DFT results

| formula | symmetry | theory | permittivity at 633 nm (ε1) | permittivity at 633 nm (ε2) |
|---|---|---|---|---|
| Ag₂ZnAl | Pmm2 | r2SCAN meta-GGA | -20 | 18 |
| WNi₆Sb | Pmm2 | r2SCAN meta-GGA | 1.8 | 32 |
| SrMgAg₂Sn₂ | P3̄m1 | r2SCAN meta-GGA | 3.6 | 9.8 |
| PtSn₂Bi₂Se₂ | C2/m | r²SCAN+rVV10 | 6.8 | 23 |
| Hf₃GeC₂ | P6₃/mmc | r2SCAN meta-GGA | 2.3 | 21 |
| Ti₂Pd₆Cu | Fmmm | r2SCAN meta-GGA | 4.8 | 26 |
| MgIr₈ | I4/mmm | r2SCAN meta-GGA | -17 | 37 |
| ScNi4Zn8 | I4/mmm | r2SCAN meta-GGA | 0.23 | 17 |
| HfNiZn₁₁ | C2/m | r2SCAN meta-GGA | 0.59 | 21 |
| BaAcMnO₄ | I4mm | r²SCAN+U | 3.1 | 1.7 |
| Cu₂SbTe₂ | P6₃/mmc | r²SCAN+rVV10 | -10 | 24 |
| CrIrAl₅ | P4/mmm | r2SCAN meta-GGA | -1.8 | 21 |
| BaPtP | P2₁/c | r²SCAN+rVV10 | 3.0 | 15 |
| Y2GaAl3 | Pmm2 | r2SCAN meta-GGA | 6.3 | 22 |
| Sr3Ag2Sn4 | C2/m | r2SCAN meta-GGA | 7.0 | 14 |
| V8Pt | I4/mmm | r2SCAN meta-GGA | -4.8 | 25 |
| Mg₇Au₂In | I4/mmm | r2SCAN meta-GGA | -15 | 26 |
| NbMo | Imma | r2SCAN meta-GGA | -1.9 | 26 |
| Hf₂MoAu | P4/mmm | r2SCAN meta-GGA | 3.5 | 17 |
| Y₃Pt₃InSn₂ | Amm2 | r2SCAN meta-GGA | 5.4 | 20 |
| Ca₂Ag₃InSn₄ | P4̄m2 | r2SCAN meta-GGA | 4.2 | 20 |
| Ni₃AuBi₈ | R3̄ | r2SCAN meta-GGA | -13 | 30 |
| Nb2Se3 | P3m1 | r²SCAN+rVV10 | 9.9 | 11 |
| La₃Ir₄P₄ | Immm | r2SCAN meta-GGA | 11 | 15 |